Computed values

[HSE06] orthorhombic SnPd5 [Cmme] (remark: doubtful: it includes the strain energy of another functional's geometry): formation energy = -0.5 eV atom⁻¹
[r2SCAN-L] triclinic GaAl3Ag4Te8 [P1] (remark: doubtful: it includes the strain energy of another functional's geometry): formation energy = -0.3 eV atom⁻¹
[r2SCAN-L] Ti2PdN [R-3m] (remark: doubtful: it includes the strain energy of another functional's geometry): formation energy = -1.2 eV atom⁻¹
[PBEsol] RuPtP [F-43m]: formation energy = -0.5 eV atom⁻¹